First-principles data

With r²SCAN, we obtain for orthorhombic WIrPt (No. 62) an enthalpy of formation of -0.30 eV per atom.
With GGA-PBE, we obtain for cubic CsFeSiO4 (No. 216) an enthalpy of formation of -2.07 eV per atom.
Calculations on rhombohedral CsLuZn3Se5 (No. 160) with r2SCAN+rVV10 yield an enthalpy of formation of -1.25 eV per atom.
Calculations on CeNi4Si (Cmmm) with r²SCAN yield an enthalpy of formation of -0.56 eV per atom.
Calculations on palmierite-type strontium orthovanadate with PBE0 yield an enthalpy of formation of -2.98 eV per atom.
With r²SCAN, we obtain for hexagonal Li13Ni2N5 (No. 191) an enthalpy of formation of -0.42 eV per atom.
Calculations on antiperovskite Mn3SnN (Pm-3m) with r²SCAN yield an enthalpy of formation of -0.33 eV per atom.
Calculations on MnIrP (F-43m) with r²SCAN yield an enthalpy of formation of -0.45 eV per atom.